Calculated properties

compound; space group; system; theory; shortest bond length of Cr at the dislocation core in the +1 charge state [Å]; net atomic charge of Cr at the dislocation core from Löwdin population analysis, charge state +1 [e]; Hirshfeld moment on the Cr atom at the dislocation core (q = +1) [μ_B]; separation between the most favourable binding site and the centre of the dislocation core in charge state +1 [Å]; ΔV/V (Voronoi) of its most favorable site in the clean core (q = +1) [%]
silicon carbide; F4̄3m; Cr_Si substitutional defect at a 90° Shockley partial with Si core, Burgers vector 1/6⟨112⟩, line along ⟨110⟩, glide plane (111), core structure: glide set, with the double-period reconstruction, one defect per 12.3 Å of line; r²SCAN; 1.98; 0.97; 2.75; 0.6; 10.9